First-principles data

H–I bond cleavage in HI* on Si-terminated tetragonal MoSi2(112) precovered to 6.5 I per nm², 1.24 nm² surface supercell by harmonic transition-state theory on r2SCAN+rVV10//rev-vdW-DF2 (remark: the same calculation in rev-vdW-DF2 missed its lab check on clean surfaces' barriers; the surface itself rearranges; the layer has a lower arrangement that the search missed) → log10 kf(200 °C) in s⁻¹ 8.6, log10 kf(300 °C) in s⁻¹ 9.2, log10 kf(400 °C) in s⁻¹ 9.7
Ta(CH3O)4(NH2)(ads) → Ta(CH3O)4(ads) + NH2(ads) on ε-TaN(10-11) (N termination) by harmonic transition-state theory on rev-vdW-DF2 (remark: this method missed its lab check on barriers; a bond is so stretched that an adsorbate may be little more than its pieces) → log10 kf(200 °C) in s⁻¹ 6.8, log10 kf(300 °C) in s⁻¹ 7.9, log10 kf(400 °C) in s⁻¹ 8.8